We ran PET-MAD-S 1.6 (machine-learned potential) on VGaBa2O6 in No. 225 (remark: without LO-TO splitting) and found that its ω_max(Γ) is 716 cm-1.
We ran PET-OMAD-S (machine-learned potential) on RuNi3Nb8 in No. 12 ((001) in-plane biaxial strain of -2%) (remark: without LO-TO splitting) and found that its ω_max(Γ) is 259 cm-1.
We ran PBEsol on ordered Cd0.5Mg0.5Se in No. 123 (with the lattice vectors of CdMgS2) (remark: without LO-TO splitting) and found that its ω_max(Γ) is 260 cm-1.
When NbTaCS2 in No. 12 (with the lattice vectors of TaNbCSe2) is calculated with r²SCAN+D3(BJ) (remark: without LO-TO splitting), the ω_max(Γ) is 591 cm-1.
We ran r²SCAN on CrBa2SbO6 in No. 225 ((111) in-plane biaxial strain of +1.5%) (remark: without LO-TO splitting) and found that its ω_max(Γ) is 717 cm-1.
When NbCo2Si2 in No. 139 is calculated with HSE06 (remark: without LO-TO splitting), the ω_max(Γ) is 561 cm-1.
When Zn2Ge2P3Sb in C2 (on the lattice of Zn2Ge2P3As) is calculated with PBEsol (remark: without LO-TO splitting), the ω_max(Γ) is 396 cm-1.
When LiNbO3-type TiZnO3 ((0001) in-plane biaxial strain of +3%) is calculated with r²SCAN (remark: without LO-TO splitting), the ω_max(Γ) is 749 cm-1.